## Ca3 Mn1 N3 (space group Cmcm)
GW (G0W0@r²SCAN) results
computed least direct gap: 1.43 eV
computed band gap with spin-orbit coupling: 1.11 eV
quasiparticle weight at valence top: 0.69
quasiparticle weight at conduction bottom: 0.72

## C2 Cs1 N7 O6 (space group P-1)
HSE results
computed least direct gap: 3.87 eV
computed band gap with spin-orbit coupling: 3.87 eV

## Ba1 Ce3 S6 (space group P2_1/m)
HSE results
computed least direct gap: 0.78 eV

## Br1 Ca2 O4 V1 (space group Pbcm)
r²SCAN results
computed least direct gap: 3.21 eV

## K4 O17 Si4 U3 (space group C2/m)
HSE results
computed least direct gap: 2.60 eV

## Fe1 Ga1 O6 Te1 (space group P-31c)
HSE results
computed least direct gap: 3.48 eV
computed band gap with spin-orbit coupling: 3.47 eV

## C7H13O8N (space group P1)
r²SCAN+rVV10 results
computed least direct gap: 5.11 eV

## Ra2PbThO6 (space group R-3)
HSE results
computed least direct gap: 4.26 eV
computed band gap with spin-orbit coupling: 3.35 eV
computed least direct gap with spin-orbit coupling: 4.28 eV

## B4 Bi4 O14 (space group P-1)
r²SCAN results
computed least direct gap: 0.84 eV
computed band gap with spin-orbit coupling: 0.64 eV

## Ba2HfZrN4 (space group P4mm)
HSE results
computed least direct gap: 2.18 eV
computed band gap with spin-orbit coupling: 2.10 eV
computed least direct gap with spin-orbit coupling: 2.10 eV

## B1 O8 Si3 Tl1 (space group P-1)
HSE results
computed least direct gap: 5.74 eV
computed band gap with spin-orbit coupling: 5.51 eV
computed least direct gap with spin-orbit coupling: 5.51 eV

## Al2 Mn1 S3 Se1 (space group P1)
HSE results
computed least direct gap: 3.76 eV

## Na6SrBr8 (space group Fm-3m)
r²SCAN+rVV10 results
computed least direct gap: 4.98 eV

## Cl7 Hg2 Rb3 (space group I4/mmm)
HSE results
computed least direct gap: 2.99 eV
computed band gap with spin-orbit coupling: 1.55 eV
computed least direct gap with spin-orbit coupling: 2.94 eV

## Ca6 N5 Ni1 (space group P6_3/mcm)
HSE results
computed least direct gap: 1.49 eV

## Cs2 P1 Sb1 Yb2 (space group P4mm)
HSE results
computed least direct gap: 1.72 eV
computed band gap with spin-orbit coupling: 1.11 eV
computed least direct gap with spin-orbit coupling: 1.17 eV